First-principles data

Formula; System; Method; Remark; 8 eV total electron ionisation (EI) cross-section [Å²]; 10 eV total electron ionisation (EI) cross-section [Å²]; 12 eV total electron ionisation (EI) cross-section [Å²]; 15 eV total electron ionisation (EI) cross-section [Å²]; 20 eV total electron ionisation (EI) cross-section [Å²]; 30 eV total electron ionisation (EI) cross-section [Å²]
gaseous Al(NEt2)3; name: tris(diethylamido)aluminium; binary-encounter-Bethe (BEB) theory on Hartree-Fock orbitals with an ωB97M-V threshold; not checked against measurements; 0.0789; 0.723; 1.69; 4.84; 13.6; 27.0